tetragonal ordered LaAs2O4Br0.5Cl0.5 (I4/mmm, no. 139), on the lattice of La2Sb4O8BrCl / DFT-HSE06 / theoretical energy band gap: 0.90 eV